Simulation summary

r²SCAN run on Sc3RuAg2 (P4/mmm), (110) slab, 6.9 Å film finished: vacuum work function = 3.70 eV
PBEsol run on Bi4Se3O4 (Amm2) finished: mean atomic volume = 19.4 Å3/atom
vdW-DF3-opt2 run on Cs2KRhF6 (Fm-3m), (110) slab, 9.6 Å film (remark: doubtful: it includes the strain energy of another functional's geometry) finished: surface energy per unit area = 0.48 J/m^2
r2SCAN+rVV10 run on Co2AuSe4 (I41/amd), V_Au^{0} center, 28-atom cell, from the pure elements finished: formation energy = 0.45 eV
PBEsol+D3(BJ) run on BaSr4Au2O8 (I4/mmm) finished: theoretical bandgap = 1.38 eV
PBEsol run on K8Na3Tl13 (R-3m), V_K^{0} center (16-fold site), 24-atom cell (remark: doubtful: the average over energy may be far from the value at the Fermi level itself, and can even change the other way) finished: density of states within about 0.4 eV of the Fermi energy = 0.508 states/eV per atom
PET-OMat-S (machine-learned potential) run on ScTiPd2 (P4/mmm) finished: Voigt–Reuss–Hill shear modulus = 30.93 GPa, Young's modulus E in the Hill approximation = 85.50 GPa, single-crystal elastic constant C11 = 144.0 GPa, single-crystal elastic constant C12 = 110.5 GPa, single-crystal elastic constant C13 = 108.5 GPa, single-crystal elastic constant C33 = 144.6 GPa
PET-OMat-S (machine-learned potential) run on Y3Ir (Pnma) finished: E_f = -0.58 eV/atom